Compound  System  Functional  Remark  Segregation energy from the film's middle (negative if favorable) [eV per Nd]
vacuum-separated ZrO₂ (101) slab containing 6 cation planes and constructed from the tetragonal structure (space group P42/nmc)  indexed with a = 3.6 Å, b = 3.6 Å, c = 5.2 Å, no adsorbates, Nd-doped in the second cation layer, 2 Nd on Zr sites and 1 O vacancy per 45 Å² cell  r²SCAN on r²SCAN+rVV10 geometries  the same calculation in r2SCAN+rVV10 missed its lab check; the doped film is only metastable with the dopants in the middle; includes a rearrangement of a face with the dopants in the middle  -0.457
slab model of the orthorhombic Pca21 Hf₀.₅Zr₀.₅O₂ (100) surface (free-standing, 6 cation layers)  polar axis c, Hf and Zr in alternating planes, 1×2 cell, bare, doped with 2 Nd for Hf and 1 O vacancy per 51 Å² cell, dopants in the second cation layer at the face with the lower vacuum level before doping  LDA on r²SCAN+rVV10 geometries  the same calculation in r2SCAN+rVV10 missed its lab check; the doped film is only metastable; the doped film is only metastable with the dopants in the middle  -0.002